First-principles data

Within r²SCAN+rVV10, antifluorite lithium selenide (temperature: 300, grain: 50) is found to have a maximum directional lattice thermal conductivity at 300 K from the Boltzmann transport equation with r2SCAN of 12.31 W/(m K), a directionally averaged lattice thermal conductivity κl at 300 K for a monoisotopic composition (Peierls–Boltzmann equation, r2SCAN) of 13.43 W/(m K), a r2SCAN BTE 4ph share of heat-carrying phonon scattering at T = 300 K of 9 %, a phonon mean free path at which the normalized cumulative κL reaches 0.5 (BTE with r2SCAN, T = 300 K) of 38.7 nm and a r²SCAN+vdW ratio κph(50 nm grains)/κph(bulk) at 300 K of 53 %.

Within r2SCAN, Li4ZnGaAl2 [P-4m2] is found to have a volume of 14.9 Å^3/atom.

Within Boltzmann equation in PET-MAD, on a structure that the potential relaxed and DFT didn't, barium aluminum tantalate [Fm-3m, no. 225] (temperature: 300, grain: 20) is found to have a fractional contribution of the wave-like channel to κph at T = 300 K from the BTE using a machine-learning potential (MLP) of 5 %, a relative contribution of four-phonon processes to the scattering of heat-carrying modes at 300 K, from the Boltzmann transport equation with a machine-learned potential of 4 %, a phonon mean free path at 50% cumulative lattice thermal conductivity at 300 K (BTE, machine-learning potential) of 41.2 nm and a mean phonon thermal conductivity κph at 300 K and 20 nm grain size from the Boltzmann transport equation with a machine-learned interatomic potential of 3.98 W/(m K).

Within r²SCAN+D4, HgP2 [P-3m1, no. 164] is found to have a volume of 23.1 Å^3/atom.

Zr4Si3Sb5 [P-4m2, no. 115] was studied in r²SCAN+rVV10, where its ΔHf equals -0.65 eV/atom.

PbPt5Ge [P4/nmm, no. 129] was studied in r2SCAN, where its magnetic moment equals 0.00 μB/atom.

Cd6Cs2As5 [I4/mmm, no. 139] was studied in r2SCAN, where its magnetic moment equals 0.00 μB/atom.

ordered AsTeI0.5Br0.5 [P3m1, no. 156] was studied in r²SCAN+rVV10, where its magnetic moment equals 0.00 μB/atom.